DFT results

DFT (PBEsol) gives the neutral titanium vacancy (V_Ti) (site 1 of 3) in Ti2S3 (P-31c, #163) (40-atom cell, Ti-rich) a defect formation energy of 3.82 eV.

PET-MAD-S 1.6 (machine-learned potential) gives VHf3NbC5 (Imm2) (remark: without LO-TO splitting) a maximum zone-center phonon frequency (no LO-TO splitting) of 674 1/cm.

r2SCAN meta-GGA predicts that Ga substituting for Ge (site 1 of 2) in HfTiGe2O8 (P2) (1 in 8) has a unit-cell edge length a of 4.554 Å, a b lattice parameter of 5.471 Å, a lattice parameter c of 4.926 Å, an average nearest-neighbor distance at the 6-coordinate dopant site of 1.989 Å and a change in cell volume per atom of 0.787 %.

Stillinger-Weber (force field) predicts that CdHg5S3Se3 (Cm, #8) has a bulk modulus B of 59 GPa.

r2SCAN meta-GGA predicts that a (001)-cut slab of NiPt (about 8 Å thick, with Co for the outermost Ni) has a D(E) averaged from about 0.2 eV below to about 0.2 eV above EF of 1.012 states/eV per atom, a spin polarization near the Fermi level of -69.45 % and a maximum local spin moment of 2.251 Bohr magnetons.

r2SCAN meta-GGA gives neutral interstitial oxygen (O_i) in ordered W0.75Mo0.25Si2 (Cmmm, #65) (24-atom cell) a D(E) averaged from about 0.4 eV below to about 0.4 eV above EF of 0.141 states/eV per atom.

HSEsol gives ScCu5Ga6Si (P1, #1) (far pair) a D(E) averaged from about 0.4 eV below to about 0.4 eV above EF of 0.213 states/eV per atom.

HSE06 hybrid DFT predicts that a (110)-oriented surface of Ta3Ni2 (I4/mmm, #139) (6.7 Å film) has a work function φ of 4.51 eV.

r2SCAN meta-GGA gives Cu substituting for Cd (site 1 of 3) in Cd5S3Se2 (C2) (1 in 15) a total spin moment ms of the cell of 1 Bohr magnetons and a maximum local spin moment of 0.380 Bohr magnetons.

SevenNet-l3i5 (machine-learned potential) predicts that Sc5CoGa4 (P4/mmm, #123) has a single-crystal elastic constant C11 of 105.4 GPa, a single-crystal elastic constant C12 of 59.38 GPa, a single-crystal elastic constant C13 of 72.82 GPa, a single-crystal elastic constant C33 of 83.86 GPa and a single-crystal elastic constant C44 of -18.27 GPa.

r2SCAN meta-GGA predicts that CsAsS3 (Immm, #71) has a Hill-averaged shear modulus GH of 4.74 GPa, a Young's modulus (Voigt–Reuss–Hill average) of 12.09 GPa, a VRH Poisson's ratio of 0.276, a polycrystalline longitudinal elastic wave velocity vl of 2.218 km s⁻¹, a transverse sound velocity vt of the polycrystalline aggregate of 1.234 km s⁻¹ and a Debye temperature from elastic constants of 128.3 K.

PET-OMAD-S (machine-learned potential) gives Ge substituting for In in CaYAgIn (F-43m) (1 in 8) an energy of substitution of -0.71 eV.

PBEsol+SOC gives a neutral Se interstitial in NaCr5Se8 (C2/m) (28-atom cell) a total spin moment ms of the cell of 30 Bohr magnetons, a maximum local spin moment of 3.041 Bohr magnetons and a maximum absolute m_orb over all atomic sites of 0.005 Bohr magnetons.

DFT-LDA predicts that Hf2TiCu4Si4 (Immm) has a D(E) averaged from about 0.4 eV below to about 0.4 eV above EF of 0.443 states/eV per atom.

r2SCAN+SOC gives the (101) surface of MgIn2Se4 (I-42m) (20.7 Å film) a conduction band minimum below the vacuum level of 4.85 eV.

SevenNet-0 (machine-learned potential) gives MgCu3O4 (Cmmm, #65) a highest zone-center phonon frequency of the computed cell of 508.4 1/cm.

r2SCAN+SOC predicts that RuN2 (Pnnm) has a D(E) averaged from about 0.4 eV below to about 0.4 eV above EF of 0.429 states/eV per atom.

PET-MAD-S 1.6 (machine-learned potential) predicts that Y2TeS (P63/mmc) has an average volume per atom of 25.0 A^3/atom.

r2SCAN meta-GGA gives Ca3Nb3Ir6Al2Zn (F222, #22) an average volume per atom of 19.2 A^3/atom.

r2SCAN meta-GGA predicts that arsenic replacing antimony (As_Sb) in Y3Cu3Sb4 (I-43d, #220) (1 in 16) has an energy of substitution of -0.17 eV.

DFT (PBEsol) predicts that a (100)-cut slab of Ta2NbAl2 (about 14 Å thick (on the ordered crystal's own axes), with Ga for the outermost Al) has a D(E) averaged from about 0.2 eV below to about 0.2 eV above EF of 0.627 states/eV per atom.

r2SCAN meta-GGA gives a neutral scandium antisite on the yttrium site (Sc_Y) in Y2Sc2BBr5 (C2/m, #12) (30-atom cell) an average outward movement of the atoms coordinating the defect site of -0.068 Å and a maximum host-atom displacement of 0.132 Å.

B1WC predicts that the neutral selenium vacancy (V_Se) (next to 2 Cd, 2 Pb and 2 Sn) in Pb3CdSn2Se6 (P1, #1) (24-atom cell) has a computed largest spacing between adjacent energy levels near the Fermi level of 0.968 eV and a computed energy separation between the highest filled and lowest empty states of 0.968 eV.

DFT (PBEsol) gives a neutral Co vacancy (site 1 of 3) in Ti2CoCu (P4mm) (48-atom cell) a D(E) averaged from about 0.4 eV below to about 0.4 eV above EF of 0.958 states/eV per atom, a spin polarization near the Fermi level of -4.09 %, a total spin moment ms of the cell of 3.887 Bohr magnetons and a maximum local spin moment of 0.502 Bohr magnetons.

DFT (PBEsol) predicts that neutral interstitial oxygen (O_i) in Y2InAlN4 (Pm, #6) (32-atom cell) has a computed largest spacing between adjacent energy levels near the Fermi level of 1.040 eV and a computed energy separation between the highest filled and lowest empty states of 1.040 eV.

DFT (PBEsol) predicts that BaPt2In (R-3m, #166) has a single-crystal elastic constant C13 of 23.00 GPa, a single-crystal elastic constant C33 of 86.90 GPa, a single-crystal elastic constant C44 of 15.67 GPa, a VRH Poisson's ratio of 0.309, a polycrystalline longitudinal elastic wave velocity vl of 3.058 km s⁻¹ and a transverse sound velocity vt of the polycrystalline aggregate of 1.609 km s⁻¹.

HSE06 hybrid DFT gives a (101)-oriented surface of CoAuSn4 (P4/mmm, #123) (3.7 Å film) a work function φ of 4.25 eV.

DFT (PBEsol) predicts that TiV3Ru2Si4 (Amm2, #38) (remark: doubtful: the cell and its end members may not have kept one structure) has a mixing enthalpy with respect to P4/mbm Ti2RuSi2 and P4/mbm V2RuSi2 of 12.07 meV atom⁻¹.

DFT (PBEsol) predicts that palladium replacing cobalt (Pd_Co) in CoNiCu2 (P3m1, #156) (11.1% Pd) has a D(E) averaged from about 0.4 eV below to about 0.4 eV above EF of 0.860 states/eV per atom, a spin polarization near the Fermi level of -56.21 %, a total spin moment ms of the cell of 18.8 Bohr magnetons and a maximum local spin moment of 1.698 Bohr magnetons.

r2SCAN meta-GGA predicts that a (11-20)-oriented surface of ZrFeSb (P63mc, #186) (8.6 Å film) (remark: doubtful) has a surface energy of 1.34 J/m2.

r2SCAN meta-GGA gives the neutral silicon vacancy (V_Si) (site 2 of 4) in ordered Sn0.0625Si0.4375Ge0.5 (P-42m, #111) (32-atom cell, from the pure elements) a defect formation energy of 2.83 eV.

HSE12 gives a (100)-oriented surface of Au4Ag5In (C2/m, #12) (21.7 Å film) (remark: doubtful: it includes the strain energy of another functional's geometry) a surface energy of 0.98 J/m2.